Calculated properties

Within LDA, As-doped wurtzite Al0.75Sc0.25N (4.17% anion substitution) (zero external stress, random alloy modelled by one Al36Sc12N46As2 SQS, no domain walls) (remark: not checked against measurements) is found to have an elastic constant C11 of 310 GPa, an elastic constant C12 of 149 GPa, an elastic constant C13 of 123 GPa, an elastic constant C33 of 252 GPa and an elastic constant C44 of 93 GPa. Within PBEsol, wurtzite Al0.67Sc0.33N with Lu on 4.17% of the cation sites (stress-free, one quasi-random Al30Sc16Lu2N48 cell, single domain) (remark: not checked against measurements) is found to have an elastic constant C11 of 286 GPa, an elastic constant C12 of 150 GPa, an elastic constant C13 of 133 GPa, an elastic constant C33 of 170 GPa and an elastic constant C44 of 98 GPa. ZrO2:Lu (Pca2₁, 6.25% cation-site substitution, 1.56% of O sites vacant for charge balance) ((111) thin film under +2% epitaxial strain, equal biaxial, one Zr30Lu2O63 SQS supercell, single-domain, Cartesian 1 along the longest lattice vector of the polar cell, 3 along +P with fluorite as the zero of polarization) was studied in PBEsol (remark: not checked against measurements), where its elastic constant C11 equals 285 GPa, its elastic constant C22 equals 351 GPa, its elastic constant C33 equals 353 GPa, its elastic constant C23 equals 112 GPa, its elastic constant C13 equals 83 GPa and its elastic constant C12 equals 107 GPa. Within PBEsol, ZrO2 (polar orthorhombic, No. 29) doped with Gd on 6.25% of cation sites and F on 3.12% of anion sites (unstressed, one Zr30Gd2O62F2 special quasi-random structure, single-domain, long axis labelled 1, positive 3 along the polarization relative to the fluorite parent phase) (remark: not checked against measurements) is found to have an elastic constant C11 of 345 GPa, an elastic constant C22 of 365 GPa, an elastic constant C33 of 358 GPa, an elastic constant C23 of 126 GPa, an elastic constant C13 of 111 GPa and an elastic constant C12 of 141 GPa.